orthorhombic CsSrAsS4 (space group Pnma); r2SCAN+rVV10; crystal density: 3.44 g/cc; decomposition energy (negative if stable): -49 meV per atom; cohesion energy: 3.83 eV atom⁻¹
rutile MgF2 (space group P42/mnm), temperature: 300; Boltzmann equation in PET-MAD (on a structure that the potential relaxed and DFT didn't); mean lattice thermal conductivity κ_L at 300 K (BTE, machine learning potential): 22.55 W/mK [experiment: thermal conductivity = 15 W/(m K) (293 K)]
TlScOF2 (space group P4/mmm); DFT-HSE06; calculated E_g: 3.1 eV
WTeO5 (space group P21); r2SCAN+rVV10; net magnetization: 0.0 μB per atom